HfTaB₄ in P6/mmm, (112̄0) surface plane, 4.7 Å thick film by DFT (r2SCAN) → mean NN distance 2.000 Å, z_max − z_min of the slab's atomic positions 3.280 Å, shortest interatomic distance d_min 1.765 Å
LaPdSb₂ in P4/nmm, (100) surface plane, 6.7 Å thick film by DFT (PBEsol) → mean NN distance 2.886 Å, z_max − z_min of the slab's atomic positions 4.838 Å, shortest interatomic distance d_min 2.607 Å
Ru₂Ir₃Zn in P4/mmm, (110) surface plane, 7.6 Å thick film by DFT (r2SCAN) → mean NN distance 2.579 Å, z_max − z_min of the slab's atomic positions 6.173 Å, shortest interatomic distance d_min 2.567 Å
HfSbTe in Immm, (100) surface plane, 7.7 Å thick film by DFT (r2SCAN) → mean NN distance 2.844 Å, z_max − z_min of the slab's atomic positions 6.357 Å, shortest interatomic distance d_min 2.726 Å
TiNbAlN in P6̄m2, (112̄0) surface plane, 7.5 Å thick film by DFT (r2SCAN) → mean NN distance 2.217 Å, z_max − z_min of the slab's atomic positions 5.965 Å, shortest interatomic distance d_min 1.924 Å
BaAgBiS₃ in P2₁/m, (010) surface plane, 8.2 Å thick film by hybrid DFT (HSE06) → mean NN distance 2.606 Å, z_max − z_min of the slab's atomic positions 7.896 Å, shortest interatomic distance d_min 2.332 Å
CuGePSe in R3m, (112̄0) surface plane, 13.4 Å thick film by DFT (r2SCAN) → mean NN distance 2.287 Å, z_max − z_min of the slab's atomic positions 12.40 Å, shortest interatomic distance d_min 2.204 Å
Rh₅Ni, (110)-cut slab, approx. thickness: 8 Å, orientation: {100} (parent cubic basis), substitution: Co for outermost Ni by DFT (PBEsol) → mean NN distance 2.544 Å, thickness between the outermost atoms 5.565 Å, substituent–host nearest-neighbor distance in the film 2.459 Å
MnCu₄In in P6₃mc, (101̄0) surface plane, 8.4 Å thick film by DFT (PBEsol) → mean NN distance 2.505 Å, z_max − z_min of the slab's atomic positions 7.113 Å, shortest interatomic distance d_min 2.344 Å
Pd₄AgSn in C2/m, (100) surface plane, 8.4 Å thick film by DFT (r2SCAN) → mean NN distance 2.737 Å, z_max − z_min of the slab's atomic positions 6.882 Å, shortest interatomic distance d_min 2.725 Å
YNi4Sn6 in I-42m, (001) surface, 13.9 Å film by DFT (r2SCAN) → mean NN distance 2.580 Å, z_max − z_min of the slab's atomic positions 13.57 Å, shortest interatomic distance d_min 2.454 Å
Ti2Si in P63/mmc, (10-10) surface, 15.2 Å film by DFT (r2SCAN) → mean NN distance 2.573 Å, z_max − z_min of the slab's atomic positions 14.10 Å, shortest interatomic distance d_min 2.504 Å
half-Heusler DyPtSb, (110) surface plane, 4.6 Å thick film by DFT (PBEsol) → mean NN distance 2.677 Å, z_max − z_min of the slab's atomic positions 2.465 Å, shortest interatomic distance d_min 2.658 Å
Ba₂GeBi₂ in C2/m, (010) surface plane, 4.6 Å thick film by DFT (r2SCAN) → mean NN distance 3.048 Å, z_max − z_min of the slab's atomic positions 3.363 Å, shortest interatomic distance d_min 2.816 Å
Ru₂CoNiGe₄ in Cm, (010) surface plane, 7.5 Å thick film by DFT (r2SCAN) → mean NN distance 2.360 Å, z_max − z_min of the slab's atomic positions 6.195 Å, shortest interatomic distance d_min 2.299 Å
Si3C in Cmcm, (001) surface, 10.0 Å film by DFT (r2SCAN) → mean NN distance 1.858 Å, z_max − z_min of the slab's atomic positions 8.020 Å, shortest interatomic distance d_min 1.786 Å
Ti₂CO, (110)-cut slab, ~8 Å thick, outermost Ti replaced by Mn by DFT (PBEsol) → mean NN distance 1.920 Å, thickness between the outermost atoms 6.114 Å, substituent–host nearest-neighbor distance in the film 1.824 Å
MnSeF in P3m1, sheet, 4 layers by r2SCAN+rVV10 → mean NN distance 2.276 Å, thickness between the outermost atoms 18.50 Å, mean spacing of neighbouring layers 5.323 Å
VTlF₂ in R3̄m, (112̄0) surface plane, 6.5 Å thick film by DFT (r2SCAN) → mean NN distance 2.294 Å, z_max − z_min of the slab's atomic positions 4.722 Å, shortest interatomic distance d_min 1.992 Å
VIr₅ in Cmmm, (100) surface plane, 5.7 Å thick film by DFT (r2SCAN) → mean NN distance 2.599 Å, z_max − z_min of the slab's atomic positions 3.661 Å, shortest interatomic distance d_min 2.542 Å
InBiO₂ in P6₃/mmc, (101̄0) surface plane, 8.7 Å thick film by DFT (r2SCAN) → mean NN distance 2.212 Å, z_max − z_min of the slab's atomic positions 7.844 Å, shortest interatomic distance d_min 2.110 Å
CuGa₂AsTe₂, (100)-cut slab, approximately 10 Å thick, indexed in the ordered unit cell, with Bi on the outermost As sites by DFT (PBEsol) → mean NN distance 2.511 Å, thickness between the outermost atoms 9.247 Å, substituent–host nearest-neighbor distance in the film 2.640 Å
CuPtF6 in R-3, (10-10) surface, 5.8 Å film by DFT (r2SCAN) → mean NN distance 1.876 Å, z_max − z_min of the slab's atomic positions 6.758 Å, shortest interatomic distance d_min 1.720 Å
Sc2Mn2Ga2C in C2/m, (100) surface, 13.0 Å film by DFT (r2SCAN) (remark: doubtful) → mean NN distance 2.209 Å, z_max − z_min of the slab's atomic positions 12.88 Å, shortest interatomic distance d_min 1.917 Å
YPt₃P in I4mm, (100) surface plane, 4.0 Å thick film by DFT (r2SCAN) → mean NN distance 2.378 Å, z_max − z_min of the slab's atomic positions 4.116 Å, shortest interatomic distance d_min 2.250 Å
BaRhCu₂ in R3̄m, (112̄0) surface plane, 4.3 Å thick film by DFT (r2SCAN) → mean NN distance 2.564 Å, z_max − z_min of the slab's atomic positions 2.175 Å, shortest interatomic distance d_min 2.386 Å
beta-MoB in Cmcm, (100) surface plane, 6.3 Å thick film by DFT (r2SCAN) → mean NN distance 2.027 Å, z_max − z_min of the slab's atomic positions 4.670 Å, shortest interatomic distance d_min 1.779 Å
YRhPO in P4/nmm, (101) surface, 10.5 Å film by DFT (r2SCAN) → mean NN distance 2.225 Å, z_max − z_min of the slab's atomic positions 10.17 Å, shortest interatomic distance d_min 2.171 Å
LuTlS₂ in R3̄m, (112̄0) surface plane, 7.7 Å thick film by hybrid DFT (HSE06) → mean NN distance 2.709 Å, z_max − z_min of the slab's atomic positions 6.038 Å, shortest interatomic distance d_min 2.534 Å
BaZn2Sb2 in P4/nmm, (100) surface, 12.6 Å film by DFT (r2SCAN) → mean NN distance 2.878 Å, z_max − z_min of the slab's atomic positions 10.62 Å, shortest interatomic distance d_min 2.679 Å
Pd8AgZn2 in Immm, (010) surface, 10.3 Å film by DFT (r2SCAN) → mean NN distance 2.597 Å, z_max − z_min of the slab's atomic positions 9.474 Å, shortest interatomic distance d_min 2.532 Å
SrCu₃Ge₂ in C2/m, (110) surface plane, 7.8 Å thick film by DFT (r2SCAN) → mean NN distance 2.507 Å, z_max − z_min of the slab's atomic positions 6.975 Å, shortest interatomic distance d_min 2.301 Å